We ran DFT (PBEsol) on hcp Y in P6₃/mmc (+1.2% biaxial strain in the (0001) plane) (remark: without LO-TO splitting) and found that its maximum zone-center phonon frequency (no LO-TO splitting) is 158 cm⁻¹.

We ran HSE06@PBE on monoclinic C8 Si7 Sn1 in Pm (+4.5% shear strain between [010] and [001]) and found that its theoretical Eg is 2.34 eV.

When YLuSi2O7 in C2 (+0.8% biaxial strain in the (001) plane) is calculated with DFT (PBE), the me* is 0.49 m_e.

We ran r2SCAN meta-GGA on orthorhombic Nb1 W1 in Cmmm (-1.5% uniaxial strain along [010]) and found that its density of states within about 0.2 eV of the Fermi energy is 0.626 states/eV per atom, its ⟨vF⟩ is 7.464 10⁵ m/s, its strain energy Es is 1.525 meV/atom and its σ_uniaxial (tensile > 0) is -2.437 GPa.